{"formula": "near-interface C_Si defect in SiO2/4H-SiC(1-100)", "case": "on the 4H-SiC side, 2.0 Å from interface 1, site with 4 C nearest neighbors", "xc": "HSE06 hybrid DFT", "remark": "one site in one model; this method missed its lab check", "C-13 A_iso for the atom with the most unpaired spin in the +1 charge state [MHz]": 156.5}